DFT results

[optPBE-vdW] V3Mn2Co (P4/mmm), (110) surface, 4.0 Å film: net moment = 0.00 μB per atom
[DFT-PBEsol] ReCrPb₂O₆ (#225) (remark: doubtful): volume = 12.0 Å³ per atom